Simulation summary

1. amorphous SiO2 with an OH coverage of 4.1 nm⁻², etch step (*O)3Si(OH) + HCl(g) → (*O)2SiCl(OH) + *OH (HCl breaking the Si-O back bond), one Si at the site coordinated before the step to O at 1.60, 1.63, 1.64 and 1.64 Å, 1.45 nm² simulation cell: ωB97M-V//r2SCAN+rVV10 with a CCSD(T) cluster correction (remark: not checked against measurements; one patch of a glass that a learned potential made; one site of one small amorphous model; the surface is metastable, as it has a lower form) adsorption energy before reaction (negative if bound) -0.33 eV, E(product) − E(separated reactants) -0.43 eV
2. cyclo[C(CH2CH3)CH2CH2CH2CH2]_ads → cyclo[C(CH2CH3)CH2CH2CH2CH]_ads + H_ads at the ruthenium (10-11) surface: rev-vdW-DF2 (remark: not checked against measurements) reaction energy with each species adsorbed separately -0.76 eV
3. Langmuir–Hinshelwood step acac(a) + CH3OH(a) → Hacac(a) + CH3O(a) over Mo(110), Hacac: acetylacetone (enol), acac: acetylacetonate: harmonic transition-state theory on r2SCAN+rVV10//rev-vdW-DF2 (remark: the same calculation in rev-vdW-DF2 missed its lab check on barriers; a lower minimum lies just before the saddle) log10 of the forward rate constant in s⁻¹ at 200 °C, per site at unit coverages 10.6, log10 of the forward rate constant in s⁻¹ at 300 °C, per site at unit coverages 10.7, log10 of the forward rate constant in s⁻¹ at 400 °C, per site at unit coverages 10.8
4. Cu2O(100) with 5.6 bridging OH per 100 Å² (model for the native oxide on copper), reaction Ru(tmm)(CO)3 → C7H5O3Ru* + H* (by C-H scission; Ru(tmm)(CO)3 = tricarbonyl(trimethylenemethane)ruthenium), 1.43 nm² supercell, gas pressure 10 Pa: transition-state theory on r2SCAN+rVV10 (remark: this method missed its lab check on sticking probabilities; a lower path may exist; with estimated vibrations) log10 of the prefactor of the reaction from the adsorbed state in s⁻¹ at 250 °C 12.3, log10 of the first-order rate constant for reaction of the adsorbed species, in s⁻¹, at 250 °C -1.7
5. adlayer of CO on the Al-terminated (110) surface of Al3Ti, lateral cell area: 1.4 nm²: rev-vdW-DF2 (remark: not checked against measurements; the surface itself rearranges; at best metastable in rev-vdW-DF2; a forced packing, past saturation) average binding energy per adsorbate at 15.0 per nm², with negative meaning bound -0.64 eV
6. gaseous AsF, name: arsenic monofluoride: ωB97X-D3(BJ) distance between As and F 1.744 angstrom
7. amorphous InGaZnO4 cooled from the melt at 3 K/ps, O atom (bonded to 3 Ga; 2.90 Å from the defect) at an O vacancy holding one H (charge +1; as H on metal; the missing O was bonded to 1 In, 1 Ga and 2 Zn; nearest metals Zn at 1.8 Å, In at 2.2 Å, Zn at 2.3 Å, Zn at 3.0 Å and Ga at 3.1 Å): r2SCAN (remark: not checked against measurements; a learned potential made the glass; without the cell's charged background, about 0.2 eV higher per unit of positive charge; with the core hole its sign may differ) initial-state oxygen 1s core-electron binding energy minus its mean value in the film without defects -0.19 eV, O 1s binding energy shift in the initial-state approximation, relative to the same atom without the defect 0.00 eV
8. W(CO)6 on the unpassivated (111) face of bixbyite-phase In2O3, not dissociated, surface concentration 0.56E14 cm-2: HSE06-D3//r2SCAN+rVV10 (remark: not checked against measurements; the gap nearly closes, so it's sensitive to the cell and method; a bond of the surface opens) adsorption energy (negative if bound) -1.29 eV
9. the gas-phase dissociative electron attachment e⁻ + B(vinyl)Cl2 → BCl2 + C2H3⁻: PBE0-D3(BJ)//ωB97X-D3(BJ) (remark: not checked against measurements) E_th (thermochemical, 0 K) 4.33 eV
10. zinc-blende Ge0.5Si0.5, Al_{Si}, ordered structure, -1 charge state, defect concentration 1×10²⁰ cm⁻³, electron-phonon scattering neglected: HSE06 (partly with r2SCAN force constants) + T-matrix and Boltzmann transport (remark: the same calculation in r2SCAN missed its lab check on dopants that give free carriers; the change in the bonds probably reaches beyond the atoms calculated; the real, disordered material conducts heat much less well) ⟨τ_ph-def⁻¹⟩ at 0.5 THz 0.0027 ns⁻¹, ⟨τ_ph-def⁻¹⟩ at 1 THz 0.046 ns⁻¹, ⟨τ_ph-def⁻¹⟩ at 1.5 THz 0.28 ns⁻¹, ⟨τ_ph-def⁻¹⟩ at 2 THz 1.4 ns⁻¹, ⟨τ_ph-def⁻¹⟩ at 3 THz 32 ns⁻¹, ⟨τ_ph-def⁻¹⟩ at 4 THz 21 ns⁻¹
11. H interstitial near the nitrided SiO2/4H-SiC interface on the polar (0001) and (000-1) faces, depth 1.1 Å in a-SiO2 from interface 1, Si-face 4H-SiC(0001)/nitrided SiO2, binds to 1 C in charge state +2 and to 1 Si in charge state -1: r2SCAN (remark: one site in one model; includes a wider rearrangement of the stack; the same calculation in HSE06 missed its lab check) effective Hubbard correlation energy U of the defect at charge +1 1.89 eV
12. hydrogen interstitial (H_i) in amorphous Ga-Zn oxide with Ga:Zn = 1:2, 156-atom cell, configuration 3: DD-PBE0 + transition-state theory with r2SCAN prefactors (remark: a learned potential made the glass; the activation energy is too high, to judge by measurements) log10 D (cm²/s) at 100 °C, q = +1 -20.1, log10 D (cm²/s) at 200 °C, q = +1 -15.9, log10 D (cm²/s) at 300 °C, q = +1 -13.2, log10 D (cm²/s) at 400 °C, q = +1 -11.3
13. amorphous In-Ga-O with In:Ga = 3:1, O atom (bonded to 3 In and 1 Ga; 2.95 Å from the defect) at interstitial H (charge -1; as a hydroxyl; nearest metals In at 2.6 Å, Ga at 2.6 Å, In at 2.8 Å, In at 2.8 Å and In at 3.1 Å): r2SCAN (remark: such values missed their lab check; a learned potential made the glass; it may ionize in a larger cell; metals trap two of the electrons, and in HSE06 such forms are almost never as stable as charge +1; includes a lasting rearrangement of the glass) C_Q (e²qQ/h) of ¹⁷O 1.10 MHz, quadrupolar asymmetry parameter η_Q 0.40
14. baddeleyite-type HfO2, Ni_{i}, charge +3, spin 1/2, about C1 symmetry, nucleus: O with 1 Ni at 1.83 Å and 3 Hf at 2.18 to 2.28 Å, 1.83 Å from the atom with the most spin: r2SCAN on HSE06 geometries (remark: in a test radical the isotropic part was over 25% off the all-electron value) ¹⁷O A_iso -3.44 MHz, anisotropic part b of the ¹⁷O hyperfine interaction (A∥ = a_iso + 2b) 3.40 MHz
15. the reaction AlH(N(CH3)3)* → AlH* + N(CH3)3* on Al-terminated θ-CuAl2(001): harmonic transition-state theory on RPBE//rev-vdW-DF2 log10 of the forward rate constant in s⁻¹ at 200 °C 8.0, log10 of the forward rate constant in s⁻¹ at 300 °C 9.0, log10 of the forward rate constant in s⁻¹ at 400 °C 9.6, log10 of the reverse reaction rate per site in s⁻¹ at unit coverages and 300 °C 10.6
16. gas-phase oxidative addition of CH3OH to PtCl2(CO) to form PtH(CH3O)Cl2(CO): r2SCAN-D4//ωB97X-D3(BJ) (remark: the same calculation in ωB97M-V missed its lab check on activation energies) Δ‡H at 298 K (singlet PES, referenced to separated reactants) 40.5 kJ/mol